compound	space group	case	theory	remark	calculated minimum direct band gap [eV]
Y2OS2	Cmc21	-	r2SCAN+D3(BJ)	-	2.931
AlCdSiN3	P21	+1.5% biaxial strain in the (100) plane	PBEsol+D3(BJ)	-	2.710
GaIn2NaI4	P2/m	+1.5% uniaxial strain along [001]	TPSSh	-	1.919
CaZnHf2O6	Imm2	-	evGW0@r2SCAN	-	5.224
Al2K2Se3Te	C2	on the lattice of Ag2Al2Se3Te	rMGGAC	-	3.517
AgBiS2	P-4m2	-	CAM-B3LYP	doubtful	3.160
Sr2Cs2PAs	P4mm	-	MS2	-	1.699
wurtzite-derived Mg2SbN3	Cmc21	-	r2SCANh	-	2.644